Simulation summary

HSE06 predicts that PbCdF4 [P4/mmm] (at 10 GPa) has a change in volume of -8.840 %.
MACE-MPA-0 (machine-learned potential) gives Ti2Si2O7 [C2/m] (+1.5% uniaxial strain along [010]) a volume of 11.3 Å³/atom.
TASK predicts that cubic Sr2HfRhO6 [Fm-3m] (at 10 gigapascals) has a density of states within about 0.2 eV of the Fermi level of 0.495 states/eV per atom.
HSE06 predicts that trigonal Ti4W5 [P-3m1] (+2% biaxial strain parallel to (10-10)) has a volume of 16.3 Å³/atom.